DFT results

Formula  System  Theory  Remark  Stress along the loading direction at 13.5% strain [GPa]  Stress along the loading direction at 15% strain [GPa]
interstitial N at the Σ5 (310)[001] symmetric tilt grain boundary in bcc Mo  one N atom per 0.31 nm² of boundary, pulled along its normal at 0 K with the lateral lattice held, 52-site bicrystal 5.2 Å across at its narrowest with boundaries 13 Å apart, strain counted from the clean bicrystal's length, tension positive  RPBE  not fully relaxed; a rearranged structure's, as it has already given way in part  16.5  16.8